Calculated properties

| Formula | Space group | Case | Method | Remark | Result | observed |
|---|---|---|---|---|---|---|
| Ba3LaAg4 | #123 | - | OFR2 | - | DOS within ~0.2 eV of EF 0.970 states/eV per atom | - |
| C15 UIr2 | - | - | DFT (PBEsol) | - | DOS within ~0.2 eV of EF 1.621 states/eV per atom; spin polarisation of the electronic states near the Fermi level 40.65 %; largest on-site spin moment 1.145 μB | - |
| CoAu7 | I4/mmm | - | DFT-LDA | not the ground state | DOS within ~0.2 eV of EF 0.892 states/eV per atom; spin polarisation of the electronic states near the Fermi level -65.36 %; largest on-site spin moment 1.617 μB | - |
| Fe4CoGa5 | #123 | - | rev-vdW-DF2 | - | DOS within ~0.2 eV of EF 1.005 states/eV per atom; spin polarisation of the electronic states near the Fermi level -66.02 %; largest on-site spin moment 0.700 μB | - |
| Pd6NiAl2 | #69 | - | OFR2 | - | DOS within ~0.2 eV of EF 0.607 states/eV per atom | - |
| Al4Ni3Ag | #115 | under uniaxial strain of -0.8% in the [001] direction | HSE06 hybrid DFT | - | DOS within ~0.2 eV of EF 0.238 states/eV per atom | - |
| MoPt2 | #71 | - | HSE06 hybrid DFT | - | DOS within ~0.2 eV of EF 0.485 states/eV per atom; avg. Fermi velocity vF 6.499 10⁵ m/s | - |
| KRuBi2O6 | R3 | - | r2SCAN meta-GGA | - | DOS within ~0.2 eV of EF 0.188 states/eV per atom; spin polarisation of the electronic states near the Fermi level -62.33 %; largest on-site spin moment 1.920 μB | - |
| MoVGaC | #164 | - | DFT-LDA | - | DOS within ~0.2 eV of EF 0.518 states/eV per atom | - |
| Ta5WCo4 | #123 | - | WC | - | DOS within ~0.2 eV of EF 1.089 states/eV per atom | - |
| Ta7V | R-3m | - | MS-B86bl | - | DOS within ~0.2 eV of EF 1.364 states/eV per atom | - |
| AgNiS2 | #194 | - | v2-sregTM | doubtful | DOS within ~0.2 eV of EF 0.624 states/eV per atom | - |
| Ti5RuFe4 | P4/mmm | +2.4% uniaxial strain along [110] | BEEF-vdW | - | DOS within ~0.2 eV of EF 0.344 states/eV per atom; strain-induced change in total energy 5.121 meV per atom; uniaxial stress (tension positive) 5.457 GPa | - |
| hcp Ni | P63/mmc | +2.25% shear strain between [0001] and [1-100] | r²SCAN+SOC | - | DOS within ~0.2 eV of EF 1.513 states/eV per atom; largest on-site spin moment 0.717 μB; maximum on-site orbital magnetic moment (absolute value) 0.053 μB | unstrained Ni (fcc, Fm-3m): ordered moment 0.6 μB (for Ni, 0 K, neutron diffraction) |
| MoRuCo | #194 | under uniaxial strain of +0.75% in the [1-100] direction | DFT-LDA | - | DOS within ~0.2 eV of EF 0.696 states/eV per atom | - |
| NbPt2SSe5 | P3m1 | at 1 GPa | MS1 | - | DOS within ~0.2 eV of EF 0.274 states/eV per atom | - |